First-principles data

A v_V⁰ center (site 1 of 3) in TiV₃O₈ (space group No. 6) (24-atom cell) was studied in r2SCAN meta-GGA, where its average outward movement of the atoms coordinating the defect site equals 0.223 Å and its maximum atomic displacement in the host lattice equals 0.430 Å.
Within r2SCAN meta-GGA, a neutral Pt vacancy in Zr2PtPd5 (space group Pbam) (32-atom cell) is found to have an average outward movement of the atoms coordinating the defect site of -0.034 Å and a maximum atomic displacement in the host lattice of 0.069 Å.
Within r2SCAN meta-GGA, a Si_Zr⁰ center in ZrRu₂Si₂ (space group No. 139) (25-atom cell) is found to have an average outward movement of the atoms coordinating the defect site of -0.005 Å and a maximum atomic displacement in the host lattice of 0.217 Å.
Within r2SCAN meta-GGA, a neutral O vacancy (3-fold site) in In6ReO12 (space group R-3) (38-atom cell) is found to have an average outward movement of the atoms coordinating the defect site of 0.161 Å and a maximum atomic displacement in the host lattice of 0.782 Å.
A V_In⁰ center (site 1 of 3) in Sc₃In₅ (space group No. 65) (32-atom cell) was studied in r2SCAN meta-GGA, where its average outward movement of the atoms coordinating the defect site equals -0.054 Å and its maximum atomic displacement in the host lattice equals 0.127 Å.
Within r2SCAN meta-GGA, a neutral V-on-Mo antisite in V2MoAu (space group P4/mmm) (32-atom cell) is found to have an average outward movement of the atoms coordinating the defect site of -0.027 Å and a maximum atomic displacement in the host lattice of 0.028 Å.
Within r2SCAN meta-GGA, a neutral Ge vacancy in Mg2GeO4 (space group Fddd) (28-atom cell) is found to have an average outward movement of the atoms coordinating the defect site of -0.058 Å and a maximum atomic displacement in the host lattice of 0.216 Å.
A neutral Bi-on-Mn antisite in Mn2BiTe (space group P-6m2) (32-atom cell) was studied in GGA-PBEsol, where its average outward movement of the atoms coordinating the defect site equals 0.209 Å and its maximum atomic displacement in the host lattice equals 0.292 Å.
A V_S⁰ center (site 7 of 7) in ordered TaMoS₃.₅Te₀.₅ (space group No. 156) (36-atom cell) was studied in r2SCAN+D3(BJ), where its average outward movement of the atoms coordinating the defect site equals 0.182 Å and its maximum atomic displacement in the host lattice equals 0.454 Å.
Within rVV10, a v_Se⁰ center (site 1 of 4) in VMo₂NbSe₈ (space group No. 187) (36-atom cell) is found to have an average outward movement of the atoms coordinating the defect site of 0.068 Å and a maximum atomic displacement in the host lattice of 0.164 Å.
A Ga_Sb⁰ center in GaBAsSb (space group No. 25) (32-atom cell) was studied in r2SCAN meta-GGA, where its average outward movement of the atoms coordinating the defect site equals -0.153 Å and its maximum atomic displacement in the host lattice equals 0.444 Å.
A V_Ba⁰ center (site 2 of 2) in Ba₂AuSi (space group No. 160) (28-atom cell) was studied in r2SCAN meta-GGA, where its average outward movement of the atoms coordinating the defect site equals -0.005 Å and its maximum atomic displacement in the host lattice equals 0.097 Å.
A V_Ca⁰ center in Ca₂Ni₄ZnP₃ (space group No. 115) (30-atom cell) was studied in r2SCAN meta-GGA, where its average outward movement of the atoms coordinating the defect site equals -0.036 Å and its maximum atomic displacement in the host lattice equals 0.172 Å.
Within GGA-PBEsol, an As_Mn⁰ center in RbMnAs (space group No. 129) (24-atom cell) is found to have an average outward movement of the atoms coordinating the defect site of 0.192 Å and a maximum atomic displacement in the host lattice of 0.203 Å.
Within r2SCAN meta-GGA, a V_Te⁰ center (site 2 of 2) in Ge₆SSe₃Te₂ (space group No. 156) (36-atom cell) is found to have an average outward movement of the atoms coordinating the defect site of -0.202 Å and a maximum atomic displacement in the host lattice of 0.397 Å.
Within r2SCAN meta-GGA, a Mg_Ir⁰ center in Mg₂IrCu₃ (space group No. 166) (24-atom cell) is found to have an average outward movement of the atoms coordinating the defect site of 0.070 Å and a maximum atomic displacement in the host lattice of 0.133 Å.
Within r2SCAN meta-GGA, a Pd_Ga⁰ center in ordered ZrPdCuGa₀.₅Al₀.₅ (space group No. 115) (32-atom cell) is found to have an average outward movement of the atoms coordinating the defect site of 0.071 Å and a maximum atomic displacement in the host lattice of 0.102 Å.
A V_Ga⁰ center (14-fold site) in RuRh₂Ga₃ (space group No. 123) (24-atom cell) was studied in r2SCAN meta-GGA, where its average outward movement of the atoms coordinating the defect site equals -0.012 Å and its maximum atomic displacement in the host lattice equals 0.084 Å.
A V_Y⁰ center in Mg₂YPd₄Sn (space group No. 166) (32-atom cell) was studied in r2SCAN meta-GGA, where its average outward movement of the atoms coordinating the defect site equals -0.017 Å and its maximum atomic displacement in the host lattice equals 0.145 Å.
Within r2SCAN+rVV10, a V_Se⁰ center (site 2 of 3) in ordered PtS₀.₂₅Se₀.₇₅Te (space group No. 6) (24-atom cell) is found to have an average outward movement of the atoms coordinating the defect site of 0.020 Å and a maximum atomic displacement in the host lattice of 0.109 Å.
A V_In⁰ center (site 5 of 6) in ordered In₀.₇₅Ga₀.₁₂₅Al₀.₁₂₅P (space group No. 160) (48-atom cell) was studied in r2SCAN meta-GGA, where its average outward movement of the atoms coordinating the defect site equals -0.269 Å and its maximum atomic displacement in the host lattice equals 0.283 Å.
A neutral Zr-on-Sb antisite in Sc3ZrSb2 (space group P-4m2) (24-atom cell) was studied in r2SCAN meta-GGA, where its average outward movement of the atoms coordinating the defect site equals -0.036 Å and its maximum atomic displacement in the host lattice equals 0.117 Å.
A V_Cl⁰ center in Hg₃As₂Cl₂ (space group No. 2) (35-atom cell) was studied in r2SCAN+D3(BJ), where its average outward movement of the atoms coordinating the defect site equals -2.160 Å and its maximum atomic displacement in the host lattice equals 2.162 Å.
A V_P⁰ center in RbCd₄P₂As (space group No. 166) (32-atom cell) was studied in r2SCAN meta-GGA, where its average outward movement of the atoms coordinating the defect site equals -0.071 Å and its maximum atomic displacement in the host lattice equals 0.701 Å.